Formula	Symmetry	Case	Theory	Remark	Result	measured
HfZrTi<sub>2</sub>S<sub>8</sub>	Cmm2, no. 35	-	PBE	-	maximum first-shell bond length around sulfur 2.599 angstrom	-
Hf<sub>2</sub>Zr<sub>3</sub>MoN<sub>6</sub>	Cm, no. 8	-2.25% biaxial strain in (100), no Poisson relaxation	PET-OMat-S (machine-learned potential)	-	E(ε) − E(0) 22.95 meV atom⁻¹; average in-plane stress (tensile positive) -14.99 GPa	-
ScZr<sub>2</sub>V	Pmm2, no. 25	-	PBEsol	doubtful: it includes the strain energy of another functional's geometry	heat of formation 0.2 eV/atom	-
Cd<sub>2</sub>LaSbO<sub>6</sub>	R-3, no. 148	-	MACE-MPA-0 (machine-learned potential)	-	wavenumber of the lowest-lying optical phonon at the Brillouin zone centre (negative if imaginary) 40.08 cm^-1	-
Sc<sub>3</sub>In<sub>2</sub>N<sub>5</sub>	I4/mmm, no. 139	-3% (001) biaxial strain	PET-OMat-S (machine-learned potential)	without LO-TO splitting	maximum zone-center phonon frequency (no LO-TO splitting) 570 cm^-1	-
LaBiAl<sub>2</sub>O<sub>6</sub>	P4<sub>2</sub>/mcm, no. 132	P = 8 GPa	r2SCAN	-	volume per atom 10 Å³ per atom	-
GeSi<sub>3</sub>O<sub>8</sub>	C2, no. 5	+3% (001) biaxial strain	PET-MAD-S 1.6 (machine-learned potential)	-	E(ε) − E(0) 4.430 meV atom⁻¹; average in-plane stress (tensile positive) 1.580 GPa	-
LuIn3	Pm-3m	-	PBEsol	-	Poisson's ratio (Voigt–Reuss–Hill average) 0.306; v<sub>L</sub> (polycrystal) 3.329 km/s; transverse wave speed c<sub>T</sub> in a polycrystalline solid 1.760 km/s; Debye temperature from elastic constants 205.4 K	Debye temperature 151 K (AuCu3 type, single crystal, Bloch-Grüneisen fit to resistivity)
AgInSTe	P1	P1 order with 58% unlike pairs	MACE-MPA-0+D3(BJ) (machine-learned potential)	-	heat of formation -0.3 eV/atom	-
NiCu<sub>2</sub>Sn	Pmmn, no. 59	-	PBE	-	DOS within ~0.2 eV of E<sub>F</sub> 0.462 states/eV per atom	-
HfZrTi<sub>2</sub>O<sub>8</sub>	C222, no. 21	+1.6% [001] uniaxial strain, lateral dimensions fixed	MACE-MPA-0 (machine-learned potential)	-	E(ε) − E(0) 2.605 meV atom⁻¹; uniaxial stress σ (positive in tension) 3.876 GPa	-
Fe<sub>2</sub>Co<sub>3</sub>Pd<sub>3</sub>	R-3m, no. 166	-	SevenNet-0 (machine-learned potential)	-	compression modulus 189 GPa	-
NbMoN<sub>2</sub>	P-3m1, no. 164	-2% (0001) biaxial strain	r2SCAN	-	DOS within ~0.2 eV of E<sub>F</sub> 0.380 states/eV per atom; mean carrier speed at the Fermi energy 6.264 10⁵ m/s; E(ε) − E(0) 18.87 meV atom⁻¹; average in-plane stress (tensile positive) -14.85 GPa	-
α-cristobalite GeO2	P41212	-	LAK	doubtful: it includes the strain energy of another functional's geometry	energy per atom referenced to the P63/mmc structure -142.9 meV atom⁻¹	-
BaPbZr<sub>2</sub>O<sub>6</sub>	Cm, no. 8	-	PBE	doubtful	harmonic mean of the directional hole effective masses 1.562 m0	-
W4Se7Te	Cm	-	PET-OMat-S+D3(BJ) (machine-learned potential)	without LO-TO splitting	maximum zone-center phonon frequency (no LO-TO splitting) 301 cm^-1	-
AlB<sub>3</sub>N<sub>4</sub>	Pmm2, no. 25	P = 6 GPa	vdW-DF2	-	electron effective mass 0.94 m0	-
BiScSTe<sub>2</sub>	-	2D sheet, ε<sub>biax</sub> = +1% in plane	r2SCAN	doubtful	ionisation energy 6.3 eV	-
Al<sub>3</sub>PAsSb	P3m1, no. 156	-	PBE	-	harmonic mean of the directional hole effective masses 0.241 m0	-
Ge<sub>7</sub>C	P3m1, no. 156	-	GFN1-xTB (tight binding)	-	volume per atom 21 Å³ per atom	-
TaNbO<sub>5</sub>	P2/m, no. 10	+1.5% (001) biaxial strain	PBEsol	-	electron effective mass 1.20 m0	-
Pd2RuPtGe4	#6	-	PBEsol	-	volume per atom 16 Å³ per atom	-
TaWCSi	C2/m, no. 12	-1.2% (001) biaxial strain	PBE	-	calculated E<sub>g</sub> 0.0 eV	-
Si<sub>2</sub>GeN<sub>4</sub>	P2<sub>1</sub>/m, no. 11	+1.2% (100) biaxial strain	LDA	-	calculated E<sub>g</sub> (direct) 3.778 eV	-
scheelite-type SrMoO4	I41/a	+2% uniaxial strain along [001]	PBE	-	E(ε) − E(0) 1.120 meV atom⁻¹; uniaxial stress σ (positive in tension) 1.392 GPa	-
reidite (zirconium orthosilicate)	-	-	PBEsol	-	harmonic mean of the directional hole effective masses 1.471 m0	-
Sn<sub>3</sub>PbO<sub>4</sub>	Cm, no. 8	-	rev-vdW-DF2	-	heat of formation -1.3 eV/atom	-
SnCdO2	P4/nmm	-	LDA	-	volume per atom 16 Å³ per atom	-
BiAlO<sub>3</sub>	R3m, no. 160	-	PBEsol	-	volume per atom 11 Å³ per atom	-
CdMgSSe	P3m1, no. 156	under uniaxial strain of +1.5% in the [1-100] direction	CHGNet 0.3.0 (machine-learned potential)	-	E(ε) − E(0) 0.288 meV atom⁻¹; uniaxial stress σ (positive in tension) 0.251 GPa	-
TaVO4	P-421m	spins ferromagnetic	PBE	-	net spin moment 0.3 μB/atom	-
SbVS4	P63/mmc	spins ferromagnetic	PBE+D3(BJ)	-	lattice parameter a 3.400 angstrom; lattice parameter c 23.19 angstrom; D<sub>calc</sub> 4.305 g/cm³; average nearest-neighbour interatomic distance 2.509 angstrom	-